DFT results

We ran r2SCAN on an O atom (bonded to 2 Ga and 2 Zn; 3.59 Å from the defect) at an O vacancy holding two H (charge +2; as one H on metal and a hydroxyl; the missing O was bonded to 2 Ga and 2 Zn; nearest metals Ga at 1.8 Å, Zn at 2.6 Å, Zn at 2.9 Å, Ga at 3.0 Å and Zn at 3.1 Å) in amorphous Ga-Zn oxide (Ga:Zn = 1:1) (remark: not checked against measurements; a learned potential made the glass; without the cell's charged background, about 0.2 eV higher per unit of positive charge; with the core hole its sign may differ) and found that its initial-state oxygen 1s core-electron binding energy minus its mean value in the film without defects is 0.37 eV and its initial-state contribution to the O 1s binding energy shift, referenced to the same atom with no defect present is 0.27 eV.
When the (S_O + Hᵢ) complex in low quartz (silica) (charge -1, atom: Si with 1 H at 1.48 Å, 3 O at 1.64 to 1.66 Å and 1 S at 2.40 Å, 1.5 Å from the defect) is calculated with PBEsol ΔSCF on r2SCAN geometries (remark: such values missed their lab check; the frozen core may make Si's shifts 10 to 20% too large), the Si 2p binding energy shift with respect to the pristine bulk is -2.33 eV.